TaMnCa₂O₆ (space group P2₁/m)
functional: r2SCAN+U
largest spin moment within a sphere: 3.39 μB
best other order less best altermagnet: -17 meV per magnetic atom

C₆H₉ClCuN₂O₄ (space group P-1)
functional: r2SCAN+rVV10 shifted to the HSE06 gap
refractive index at 589 nm (at 34° from a): 1.55
refractive index at 589 nm (at 14° from b): 1.83
refractive index at 589 nm (at 49° from c): 1.92

TiTa5Mn6 (space group Cmmm)
functional: r²SCAN
plasma frequency: 4.69 eV
rms Fermi velocity: 6.03 ×10⁵ m/s
resistivity times mean free path: 14.8 ×10⁻¹⁶ Ω m²
lowest plasma frequency: 4.45 eV
highest plasma frequency: 4.85 eV
resistivity times mean free path along best axis: 14.2 ×10⁻¹⁶ Ω m²

ZnPdSr (space group Pnma)
functional: r²SCAN
field gradient Vzz (Sr): 1.45 ×10²¹ V/m²
field gradient's asymmetry (Sr): 0.26
quadrupole coupling size (Sr): 10.7 MHz
highest NQR line (Sr): 1.78 MHz
field gradient Vzz (Pd): 5.14 ×10²¹ V/m²
field gradient's asymmetry (Pd): 0.72

Pd4Cu2B (space group C2/m)
functional: r²SCAN
mean Bader charge (Pd): -0.19 e
mean Bader charge (Cu): 0.19 e
mean Bader charge (B): 0.39 e

Na₂Sb₂C₂O₄F₆ (space group C2/c)
functional: r²SCAN
electrons per atom (filled shells, Sb 5s): 1.7
band centre from the valence band top (filled shells, Sb 5s): -5.79 eV
electrons per atom (filled shells, Sb 5p): 1.2
band centre from the valence band top (filled shells, Sb 5p): -4.29 eV
electrons per atom (filled shells, C 2p): 1.9
band centre from the valence band top (filled shells, C 2p): -6.60 eV

Au₂Pd₂Sr₃Si₄ (space group Immm)
functional: r²SCAN
states at Fermi level with spin-orbit coupling: 0.46 per eV per atom

Ru₆Ta₅Hf (space group Cmmm)
functional: r²SCAN
volume: 16.0 Å³/atom

Ru₂K₄OCl₁₀ (space group I4/mmm)
functional: r2SCAN+rVV10
hole mass (in the ab plane): 1.8 m_e

CrGaF₄ (space group C2/c)
functional: r2SCAN+U
volume: 13.4 Å³/atom

GaCs₃F₇ (space group P4/mbm)
functional: r²SCAN
magnetisation: 0.054 T
spin polarisation at Fermi level: -100 %

UCa₂Rb₂Se₆ (space group C2/m)
functional: r2SCAN+rVV10
band centre from the valence band top (filled shells, Se 4p): -1.27 eV

TiCr3Ge2C2 (space group P3m1)
functional: r²SCAN
nearest neighbours (Cr–C): 2.01 Å
nearest neighbours (Ti–C): 2.13 Å
nearest neighbours (Cr–Ge): 2.65 Å

Nb₄Cs₂O₁₁ (space group Imma)
functional: r²SCAN
mean Bader basin volume (Cs): 37.5 Å³
mean Bader basin volume (Nb): 9.4 Å³
mean Bader basin volume (O): 15.3 Å³

Pt₅Fe₃ (space group C2/c)
functional: r²SCAN
electrons per atom (filled shells, Fe 3d): 6.5
band centre from the Fermi level (filled shells, Fe 3d): -3.65 eV
electrons per atom (filled shells, Pt 5d): 9.0
band centre from the Fermi level (filled shells, Pt 5d): -3.67 eV

InSmPbBr₆ (space group P-31c)
functional: r2SCAN+rVV10 shifted to the HSE06 gap
refractive index at 589 nm (across c): 2.17
refractive index at 589 nm (along c): 2.12

CuMg₄Y (space group Pmma)
functional: r²SCAN
interband ε2 (3 eV): 7.5
interband ε2 (5 eV): 3.6

HgFrF₅ (space group Imma)
functional: r²SCAN
electrons per atom (filled shells, Hg 5d): 9.1
band centre from the Fermi level (filled shells, Hg 5d): -6.88 eV
electrons per atom (filled shells, F 2p): 5.6
band centre from the Fermi level (filled shells, F 2p): -2.96 eV

WP₂O₇ (space group P2₁)
functional: r2SCAN+U
hole mass (along b): 6.7 m_e
hole mass (at 9° from a): 11 m_e
hole mass (at 9° from the normal to the ab plane): 26 m_e

IrAlSrO₆ (space group P312)
functional: r²SCAN
electrons per atom (filled shells, Al 3p): 0.6
band centre from the Fermi level (filled shells, Al 3p): -4.59 eV
electrons per atom (filled shells, Ir 5d): 5.9
band centre from the Fermi level (filled shells, Ir 5d): -5.71 eV
electrons per atom (filled shells, O 2p): 4.9
band centre from the Fermi level (filled shells, O 2p): -3.12 eV

RhNiSrBa (space group R3m)
functional: r2SCAN+rVV10
interband ε2 (0.5 eV): 15
interband ε2 (0.75 eV): 21
interband ε2 (1 eV): 25
interband ε2 (1.25 eV): 21
interband ε2 (1.5 eV): 17
interband ε2 (2 eV): 12

K3La2PrO6 (space group C2/m)
functional: r²SCAN
hole mass (at 3° from a): 2.6 m_e
hole mass (along b): 2.8 m_e
hole mass (at 3° from the normal to the ab plane): 16 m_e

C₄₀H₂₄F₄N₂O₈Rh₂ (space group P-1)
functional: r2SCAN+rVV10
bulk over shear modulus: 2.33
longitudinal sound speed: 3.12 km/s
transverse sound speed: 1.63 km/s
mean sound speed: 1.82 km/s
Debye temperature: 239 K
minimum lattice thermal conductivity: 0.69 W/(m K)

C₁₁H₁₂ClFN₂O₂ (space group P-1)
functional: r2SCAN + SOC
valence spin splitting: 0.00 meV
valence spin splitting coefficient α: 0.00 eV Å
conduction spin splitting: 0.00 meV
conduction spin splitting coefficient α: 0.00 eV Å